DFT results

We ran ωB97M-V//ωB97X-D3(BJ) on the gas-phase dissociative ionization e⁻ + InMe3(py) → InMe3 + pyridine⁺ + 2 e⁻ (py: pyridine) (remark: not checked against measurements) and found that its thermochemical reaction threshold ΔE(0 K) is 9.85 eV.
We ran PBE0-D3(BJ)//ωB97X-D3(BJ) on the gas-phase dissociative electron attachment e⁻ + GeBr3 → GeBr2⁻ + Br (remark: not checked against measurements) and found that its thermochemical reaction threshold ΔE(0 K) is -0.04 eV.
We ran CCSD(T)//ωB97X-D3(BJ) on the RhF4 + F⁻ channel of DEA to gaseous RhF5 (remark: not checked against measurements) and found that its thermochemical reaction threshold ΔE(0 K) is -1.92 eV.
We ran B2GP-PLYP-D3(BJ)//ωB97X-D3(BJ) on the reaction SiHF2Cl(g) + e⁻ → SiHF2⁻(g) + Cl(g) (remark: not checked against measurements) and found that its thermochemical reaction threshold ΔE(0 K) is 3.32 eV.
When the formation of the Hf(OH)2⁺/O⁻ ion pair in electron collisions with free HfO(OH)2 molecules is calculated with PBE0-D3(BJ)//ωB97X-D3(BJ) (remark: not checked against measurements), the thermochemical reaction threshold ΔE(0 K) is 11.91 eV.
We ran B2GP-PLYP-D3(BJ)//ωB97X-D3(BJ) on the formation of the Fe(CO)2⁺/F⁻ ion pair in electron collisions with free FeF(CO)2 molecules (remark: not checked against measurements; a ground state's spin is unsure; spin-contaminated) and found that its thermochemical reaction threshold ΔE(0 K) is 7.66 eV.
We ran ωB97M-V//ωB97X-D3(BJ) on dissociative ionization of gas-phase GaOCl by electron impact to give GaO⁺ + Cl + 2e⁻ (remark: not checked against measurements; unsure, as CCSD(T) disagrees) and found that its thermochemical reaction threshold ΔE(0 K) is 13.42 eV.
We ran CCSD(T)//ωB97X-D3(BJ) on the gas-phase dissociative ionization e⁻ + B(allyl)Me2 → BMe2 + allyl⁺ + 2 e⁻ (remark: not checked against measurements) and found that its thermochemical reaction threshold ΔE(0 K) is 11.84 eV.
When the gas-phase ion-pair formation e⁻ + Si(NMe2)2(OiPr) → Si(NMe2)2⁺ + OiPr⁻ + e⁻ is calculated with B2GP-PLYP-D3(BJ)//ωB97X-D3(BJ) (remark: not checked against measurements), the thermochemical reaction threshold ΔE(0 K) is 8.64 eV.
We ran PBE0-D3(BJ)//ωB97X-D3(BJ) on the gas-phase ion-pair formation e⁻ + AlMe(OMe) → AlMe⁺ + OCH3⁻ + e⁻ (remark: not checked against measurements) and found that its thermochemical reaction threshold ΔE(0 K) is 9.59 eV.
We ran PBE0-D3(BJ)//ωB97X-D3(BJ) on the gas-phase dissociative electron attachment e⁻ + CoCp(CO)(N2) → Co(CO)(N2)⁻ + Cp (remark: not checked against measurements; the double hybrid and the other functionals disagree; a ground state's spin is unsure) and found that its thermochemical reaction threshold ΔE(0 K) is 2.24 eV.
When the gas-phase reaction e + Ti(SiH3)4 → SiH3⁺ + Ti(SiH3)3 + 2e is calculated with r2SCAN-D4//ωB97X-D3(BJ) (remark: not checked against measurements), the thermochemical reaction threshold ΔE(0 K) is 10.11 eV.